DFT results

Neutral antisite Sn on the Te sublattice (SnTe) (5-fold site) in Cs₂PbSn₂Te₄ [C2/m] (calculated in a cell of 27 atoms) was studied in LDA (remark: doubtful: the moment doesn't fit the electron count, so bands are partly filled on this k-mesh), where its cell spin magnetic moment equals 1.151 Bohr magnetons and its largest atomic spin magnetic moment equals 0.486 Bohr magnetons.
Within r2SCAN+rVV10, a neutral Ge vacancy (site 1 of 2) in Ge3SiC4 [P-6m2] (32-atom cell) is found to have a cell spin magnetic moment of 4 Bohr magnetons and a largest atomic spin magnetic moment of 0.815 Bohr magnetons.
Neutral antisite Fe on the Sn sublattice (FeSn) in TaMnFeSn [F4̄3m] (calculated in a cell of 32 atoms) was studied in r²SCAN (remark: doubtful: the moment doesn't fit the electron count, so bands are partly filled on this k-mesh), where its cell spin magnetic moment equals 38.96 Bohr magnetons and its largest atomic spin magnetic moment equals 3.130 Bohr magnetons.
A neutral As vacancy (site 3 of 3) in InGa6P4As3 [Cm] (42-atom cell) was studied in LDA (remark: doubtful), where its cell spin magnetic moment equals 0.481 Bohr magnetons and its largest atomic spin magnetic moment equals 0.107 Bohr magnetons.
Within PBEsol, a neutral vacant Cd site (VCd) in a sheet of cadmium(II) chloride (calculated in a cell of 36 atoms) is found to have a cell spin magnetic moment of 2 Bohr magnetons and a largest atomic spin magnetic moment of 0.080 Bohr magnetons.
A neutral vacant Cd site (VCd) (site 3 of 3) in CdZnS₂ [P3m1] (calculated in a cell of 36 atoms) was studied in SCAN (remark: doubtful: the moment doesn't fit the electron count, so bands are partly filled on this k-mesh), where its cell spin magnetic moment equals 0.783 Bohr magnetons and its largest atomic spin magnetic moment equals 0.134 Bohr magnetons.
An Al-on-Sn substitution (AlSn) in SnWO₅ [C2] (substitution level 1/4) was studied in PBEsol, where its cell spin magnetic moment equals 1 Bohr magnetons and its largest atomic spin magnetic moment equals 0.361 Bohr magnetons.
A Bi-on-Ba substitution (BiBa) (8-fold site) in beta-dibarium titanate (substitution level 1/8) was studied in PBEsol, where its cell spin magnetic moment equals 1 Bohr magnetons and its largest atomic spin magnetic moment equals 0.180 Bohr magnetons.
Within PBEsol, I substituting for Te (4-fold site) in CsAlTe2 [C2] (1 in 16) is found to have a cell spin magnetic moment of 1 Bohr magnetons and a largest atomic spin magnetic moment of 0.289 Bohr magnetons.
Within PBEsol, neutral antisite Cd on the Te sublattice (CdTe) (next to 4 Cd) in CdZnTe₂ [P4̄m2] (calculated in a cell of 32 atoms) (remark: doubtful: the cell isn't fully relaxed) is found to have a cell spin magnetic moment of 0.772 Bohr magnetons and a largest atomic spin magnetic moment of 0.079 Bohr magnetons.
Within LDA, a neutral vacant Ga site (VGa) (site 2 of 3) in Ga₃Al₂N₂P₃ [Cm] (calculated in a cell of 30 atoms) (remark: doubtful) is found to have a cell spin magnetic moment of 0.471 Bohr magnetons and a largest atomic spin magnetic moment of 0.093 Bohr magnetons.
Within PBEsol, a Cl-on-S substitution (ClS) (2-fold site) in KAsS₃ [P1] (substitution level 1/18) is found to have a cell spin magnetic moment of 1 Bohr magnetons and a largest atomic spin magnetic moment of 0.309 Bohr magnetons.
A Nb-on-Si substitution (NbSi) in akimotoite (magnesium metasilicate) (substitution level 1/8) was studied in r²SCAN, where its cell spin magnetic moment equals 1 Bohr magnetons.
A Co-on-vanadium substitution (Co_V) in tetragonal zircon bismuth orthovanadate [I4₁/amd] (substitution level 1/6) was studied in DD-RSH-CAM, where its cell spin magnetic moment equals 4 Bohr magnetons and its largest atomic spin magnetic moment equals 3.455 Bohr magnetons.
Rb substituting for Ba (site 2 of 2) in Ba3Zr2TiO9 [P-3m1] (1 in 9) was studied in PBEsol (remark: doubtful), where its cell spin magnetic moment equals 0.987 Bohr magnetons.
A Nb-on-Mo substitution (NbMo) (site 2 of 2) in Y₃MoO₆ [R3̄] (substitution level 1/4) was studied in r²SCAN, where its cell spin magnetic moment equals 11 Bohr magnetons and its largest atomic spin magnetic moment equals 1.986 Bohr magnetons.